{"compound": "orthorhombic SnSb₃", "space_group": "Pmm2, #25", "system": "substitutional Si impurity at the Sb site (Si(Sb)) (next to 2 Sb and 4 Sn), 1 in 24", "method": "HSE06", "remark": "doubtful: it includes the strain energy of another functional's geometry", "substitutional energy [eV]": 0.9}
{"compound": "(001)-oriented tetragonal Pt₄Cu₅ surface", "space_group": "I4/mmm, #139", "system": "3.8 Å film", "method": "r2SCAN+SOC", "remark": "doubtful: it includes the strain energy of another functional's geometry", "surface formation energy [J/m^2]": 2.0}
{"compound": "(110)-oriented monoclinic K₂PuCl₆ surface", "space_group": "C2/m, #12", "system": "5.9 Å film", "method": "PBEsol", "mean nearest-neighbour (NN) spacing [Å]": 2.693, "vertical distance between the film's topmost and bottommost nuclei [Å]": 2.903, "shortest nearest-neighbor distance [Å]": 2.571}
{"compound": "monoclinic Hf₄S₇Se", "space_group": "Cm, #8", "system": "two-dimensional (2D) nanosheet, 1 layer", "method": "r2SCAN+D3(BJ)", "formation energy [eV/atom]": -1.8}
{"compound": "orthorhombic La₄Ag₆CuNi", "space_group": "Fmm2, #42", "method": "r2SCAN", "formation energy [eV/atom]": -0.2}
{"compound": "rhombohedral Y₈C₃NSe₄", "space_group": "R-3m, #166", "system": "substitutional Zr impurity at the Y site (Zr(Y)) (next to 2 C and 1 N), 12.5% Zr", "method": "r2SCAN", "a-axis lattice constant [Å]": 7.419, "unit-cell parameter c [Å]": 19.52, "average distance from the dopant site to its 3 nearest neighbors [Å]": 2.323, "change in average atomic volume [%]": -2.406}
{"compound": "monoclinic Cu₂Ni₅", "space_group": "C2/m, #12", "method": "LDA", "remark": "doubtful: it includes the strain energy of another functional's geometry", "formation energy [eV/atom]": 0.1}
{"compound": "cubic ZrCoNiSn", "space_group": "F-43m, #216", "method": "MACE-MPA-0 (machine-learned potential)", "minimum optical phonon frequency ω_min at the Γ point (imaginary modes negative) [cm-1]": 86.62}
{"compound": "(101)-oriented tetragonal Zr₄GeSi surface", "space_group": "P4/mcc, #124", "system": "6.2 Å film", "method": "r2SCAN+SOC", "remark": "doubtful: it includes the strain energy of another functional's geometry", "surface formation energy [J/m^2]": 2.0}
{"compound": "hexagonal V₄C₂PS", "space_group": "P-6m2, #187", "method": "PBEsol", "a-axis lattice constant [Å]": 3.052, "unit-cell parameter c [Å]": 10.74, "calculated density [g cm⁻³]": 5.573, "mean nearest-neighbour (NN) spacing [Å]": 2.136, "shortest nearest-neighbor distance [Å]": 2.040}
{"compound": "orthorhombic HfNb₂TiO₈", "space_group": "Cmm2, #35", "method": "PBEsol+DMFT", "remark": "doubtful: the run may have ended in a false, metastable or unconverged electronic or spin state", "largest persistent d-electron local moment in the paramagnet [μ_B]": 0.852, "maximum equal-time d-shell moment [μ_B]": 1.449}
{"compound": "In₃Ga₃SSe₅", "system": "substitutional Zn impurity at the Ga site (Zn(Ga)) (next to 1 In, 2 S and 1 Se) in a sheet, 1 in 9", "method": "r2SCAN+rVV10", "EA [eV]": 5.5}
{"compound": "cubic SrCaSi", "space_group": "F-43m, #216", "system": "neutral Si vacancy defect (Vac(Si)), 24-atom cell", "method": "HSE03", "total spin magnetic moment of the cell [μ_B]": 2, "highest spin magnetic moment among all atomic sites [μ_B]": 0.023}
{"compound": "cubic PtZn₇", "space_group": "Fm-3m, #225", "method": "r2SCAN", "average DOS within approximately ±0.4 eV of the Fermi level [states/eV per atom]": 0.224}
{"compound": "orthorhombic HfCoSi", "space_group": "Pnma, #62", "method": "PBEsol", "average DOS within approximately ±0.4 eV of the Fermi level [states/eV per atom]": 0.683}
{"compound": "tetragonal CaPd₄Ge₂", "space_group": "P4₂/mnm, #136", "system": "substitutional Au impurity at the Pd site (Au(Pd)), 1 in 16", "method": "MS0", "average DOS within approximately ±0.4 eV of the Fermi level [states/eV per atom]": 0.445}